First-principles data

Within DFT (PBEsol), Sc2Ni3Zn [P63/mmc] is found to have a formation energy of -0.52 eV per atom.

La6SbBi5 [No. 12] was studied in hybrid DFT (HSE06) (remark: doubtful: it includes the strain energy of another functional's geometry), where its formation energy equals -1.35 eV per atom.

Within r²SCAN-L, a sheet of Nb2WS6 [C2/m] (1 layer) (remark: doubtful: it includes the strain energy of another functional's geometry) is found to have a formation energy of -0.98 eV per atom.

Within optB88-vdW, ZrNbGa [No. 129] (remark: doubtful: it includes the strain energy of another functional's geometry) is found to have a formation energy of -0.42 eV per atom.

Sr2CuAsO [P21/m] was studied in SOGGA11, where its formation energy equals -1.29 eV per atom.

Ag3SbO4 [No. 91] was studied in DFT (PBEsol) (remark: doubtful: two programs disagree under PBEsol), where its formation energy equals -0.63 eV per atom.

Fr2Ag4Cu2Te3S [Cm] was studied in LAK (remark: doubtful: it includes the strain energy of another functional's geometry), where its formation energy equals -0.49 eV per atom.

ordered Ta1.75Nb0.25C [No. 6] was studied in PET-OMat-S (machine-learned potential), where its formation energy equals -0.60 eV per atom.

AlNbO4 [C2/c] was studied in vdW-DF-cx, where its formation energy equals -2.98 eV per atom.

Within hybrid DFT (HSE06), ordered Ba1.5Ca0.5LaNbO6 [No. 6] is found to have a formation energy of -3.15 eV per atom.

Within DFT (PBEsol), BaMgAu2Cd [C2] is found to have a formation energy of -0.56 eV per atom.

NiPd5C2 [No. 5] was studied in r²SCAN+rVV10 (remark: doubtful: it includes the strain energy of another functional's geometry), where its formation energy equals 0.16 eV per atom.

ordered Ba0.5Sr0.5PtGa [No. 164] was studied in hybrid DFT (HSE06) (remark: doubtful: it includes the strain energy of another functional's geometry), where its formation energy equals -0.84 eV per atom.

V4Cr2Mn3 [No. 164] was studied in PET-OMat-S (machine-learned potential), where its formation energy equals -0.17 eV per atom.

Within DFT (r2SCAN), NiAg2Cu4 [I4mm] is found to have a formation energy of 0.08 eV per atom.

Within DFT (r2SCAN), Nb2Te [No. 12] is found to have a formation energy of -0.33 eV per atom.